At the HSE06 ΔSCF on r²SCAN+rVV10 geometries level, a C atom (in C6H14O3V; bonded to H, O and 2 C; one of 2 alike) of the adsorbed product of the step O-H* + VO(OiPr)3 → O-VO(OiPr)2* + iPrOH on hydroxyl-terminated α-Al2O3(0001) at a bridging OH coverage of 15.3 nm⁻² (adsorbed at an areal density of 0.73/nm²) (remark: its lab check passed, but had no case like this; the product may have lower forms) shows a core-level C 1s binding energy (from the vacuum level of the adsorbate-free surface, calibrated to one measured line) of 291.28 eV.